Simulation summary

| Formula | Symmetry | Case | Theory | Remark | Result |
|---|---|---|---|---|---|
| AlN | - | magnesium–vacancy defect pair (Mg_Al–Vac_N), charge state +1, total spin 1/2, point group approx. Cs | DD-PBE0 on HSE06 geometries | - | net spin on all the Al atoms 0.57 electrons; net spin on all the Mg atoms 0.15 electrons; net spin on all the N atoms 0.27 electrons |
| alpha-Al2O3 | R-3c | Na on Al's site, charge -1, spin 1/2, about C1 symmetry | HSE06 | - | net spin on all the Al atoms -0.01 electrons; net spin on all the Na atoms 0.01 electrons; net spin on all the O atoms 1.00 electrons |
| alpha-quartz SiO₂ | P3₂21, No. 154 | aluminum–lithium defect pair (Al_Si–Liᵢ), spin-1/2 center with charge +1 and roughly C1 symmetry | HSE06 | HSE06, which gave the structure, may spread the hole too far | net spin on all the Al atoms -0.01 electrons; net spin on all the Li atoms 0.00 electrons; net spin on all the O atoms 1.02 electrons; net spin on all the Si atoms -0.02 electrons |